At the LAK on r2SCAN geometries level, an O atom (bonded to 1 Ga and 3 Zn at 1.90 to 2.15 Å) in amorphous In-Ga-Zn oxide (In:Ga:Zn = 1:1:4) (defect-free, quenched sample 4) (remark: such values missed their lab check; a learned potential made the glass) shows a ¹⁷O C_Q of -2.74 MHz.
At the r2SCAN level, an O atom (bonded to 2 Ga and 1 Zn; 2.68 Å from the defect) at an O vacancy (charge +2; the missing O was bonded to 1 In and 2 Ga; nearest metals Ga at 2.2 Å, In at 2.3 Å, Ga at 2.4 Å, Ga at 3.4 Å and Zn at 3.5 Å) in amorphous oxide with a metal composition of In:Ga:Zn = 2:3:1 (remark: such values missed their lab check; a learned potential made the glass) shows a ¹⁷O C_Q of 4.81 MHz and an asymmetry parameter η of the electric field gradient tensor of 0.60.